bare W(110), reaction SiH2I2 → SiH2I* + I* at a full inhibitor layer of butanethiol (bound by BuSH → C4H9* + S* + ½ H2; 2.7 per nm²), less one molecule per cell,, 1.48 nm² cell by optB88-vdW//r2SCAN+rVV10 (remark: not checked against measurements) -> energy change of reaction from isolated reactants to adsorbed products -2.80 eV
Pca2₁ Hf0.5Zr0.5O2:N (9.38% anion-site substitution, 4.69% of O sites vacant for charge compensation), unstressed, disorder represented by a single Hf16Zr16O55N6 quasirandom cell by r2SCAN+rVV10 (remark: a more distorted form of the stress-free polar phase is lower) -> mean static k value at fixed strain 24.7, static k value along the long a-axis at fixed strain 21.9, strain-clamped static dielectric constant εbb 25.2, static relative permittivity εr along the polar c-axis at constant strain 27.0
wurtzite AlN with silicon substituted on 18.8% of cation sites and a compensating cation-vacancy concentration of 6.25% of cation sites, unstressed, disorder represented by a single Al36Si9N48 quasirandom cell by DFT (PBEsol) (remark: the same calculation in r2SCAN+rVV10 missed its lab check) -> kt^2 7.9 %
reaction Rh(acac)(CO)2* + H* → Rh(CO)2* + Hacac* on Al/Rh-terminated RhAl(110), Hacac: acetylacetone (enol), acac: acetylacetonate by rev-vdW-DF2 (remark: this method missed its lab check; the saddle is only one stage's, and another may be higher; DFT didn't follow the whole path) -> transition-state energy relative to the separately adsorbed reactants 1.31 eV